DFT results

HSE06 predicts that the H_i-F_O associate in monoclinic hafnia (charge -1, spin 1/2, on the O site with 3 Hf at a mean 2.08 Å, about C1 symmetry, nucleus: Hf with 6 O at 2.10 to 2.20 Å and 1 F at 2.19 Å, with the most spin) (remark: hardly checked against measurements for such a metal; this charge is never the stable one; the orbital term is left out, and may be large; the isotropic part lacks core polarization) has an isotropic ¹⁷⁷Hf hyperfine coupling a of -8.48 MHz and an axial ¹⁷⁷Hf hyperfine coupling b (A∥ = a + 2b) of 6.82 MHz.
transition-state theory on optB88-vdW//r2SCAN+rVV10 gives the reaction [C2H5O]* + Ru(dmbd)(CO)3 → [C2H5O]Ru(dmbd)(CO)2* + CO (Ru(dmbd)(CO)3 = tricarbonyl(2,3-dimethylbutadiene)ruthenium) at a full inhibitor layer of ethanol (bound by EtOH → C2H5O* + ½ H2; 5.7 per nm²), less one molecule per cell, on bare Ru(0001) (1.57 nm² cell, gas at 10 Pa) (remark: not checked against measurements; with estimated vibrations) a Arrhenius activation energy of desorption of the gaseous product (250 °C) of 1.07 eV and a log10 of the rate constant of desorption of the gaseous product in s⁻¹ (250 °C) of 4.8.
rev-vdW-DF2 predicts that an ordered monolayer of the amine C18H39N (R-NH2 → RNH2*, R = octadecyl) on clean W(110) (molecular coverage 3.54 nm⁻², 1 per periodic cell) (remark: this kind of calculation missed its lab check; such tilts were far too large) has a tilt of the tails from the surface normal of 53 degrees.
r2SCAN ΔSCF predicts that a random atom in amorphous indium gallium zinc oxide with an atomic ratio of In:Ga:Zn = 1:1:2 (defectless) (remark: not checked against measurements; a learned potential made the glass) has a core-level In 3d binding-energy shift (relative to its element's mean in the defect-free film, mean over 12 sites) of -0.11 eV, a core-level In 3d binding-energy shift (relative to its element's mean in the defect-free film, lowest of 12 sites) of -0.61 eV, a core-level In 3d binding-energy shift (relative to its element's mean in the defect-free film, highest of 12 sites) of 0.16 eV, a scatter (1σ) of the core-level In 3d binding-energy shift (over 12 sites) of 0.23 eV, a core-level In 3d binding-energy shift (relative to its element's mean in the defect-free film, mean over the 4 sites where it's bonded to 5 O) of 0.00 eV and a core-level In 3d binding-energy shift (relative to its element's mean in the defect-free film, mean over the 8 sites where it's bonded to 6 O) of -0.17 eV.
HSE06 on r2SCAN+rVV10 geometries gives Zn and Ti co-doped wurtzite GaN (16.7% and 16.7% of cation sites, respectively) ((0001)-oriented film at +2% biaxial strain, single Ga32Zn8Ti8N48 special quasirandom structure) (remark: this method missed its lab check) a computed band gap (counting any defect levels) of 2.58 eV.
HSE06 predicts that a Ga atom (bonded to 3 N at 1.85 to 1.87 Å; 2.3 Å from the defect's centre; 1.2 Å into the GaN from the interface at the Ga face (0001) of GaN) at a Ga dangling bond (backed by three N) with added H (charge +2; 1.1 Å into the amorphous SiO2 from the interface at the Ga face (0001) of GaN) in a stack of GaN/SiO2 heterostructure formed on the polar surfaces of GaN (remark: one small model of the interface; the passivant doesn't stay bonded at the defect; a bond of the stack has broken; the defect has rebonded away from its first site) has an intrinsic-atomic-orbital (IAO) charge of Ga (ground state) of 0.97 e.
r2SCAN+rVV10 gives H2O adsorbed on bare Si(111), with adatoms and rest atoms (2×2) (coverage 0.65 per nm², intact) a shortest bond from adsorbate O to surface Si of 2.41 Å and a largest change in O-H bond length on adsorption of 0.020 Å.
r2SCAN+rVV10 predicts that regular Zn-O bonding site near the all-amorphous interface of HfO2 on InGa3Zn2O8 (0.3 Å into the amorphous HfO2 from interface 1, total charge 0, reaction: Zn-O + H2O → Zn-OH + H-O) (remark: one path at one site in one model; not checked against measurements) has an energy of the initial state relative to the neutral site alone and H2O in the gas of -0.51 eV, an energy of the transition state relative to the neutral site alone and H2O in the gas of 0.58 eV and an energy of the final state relative to the neutral site alone and H2O in the gas of -0.18 eV.